Computed values

PBEsol gives a GeSiTi(010) slab [#43] (t_film = 6.5 Å) an electron work function of 4.01 eV.

vdW-DF2 predicts that a S_F center in chromium(III) fluoride [#167] (on 1 of 24 sublattice sites) has a total spin magnetic moment of the cell of 23 Bohr magnetons and a largest local spin magnetic moment μ_spin of 2.741 Bohr magnetons.

PBEsol predicts that a S4SeZn5(010) slab [#8] (t_film = 5.7 Å) has an ionization potential (IP) of 5.91 eV.

LDA predicts that AgInNaY [#99] has a DOS near EF (about ±0.2 eV) of 0.650 states/eV per atom.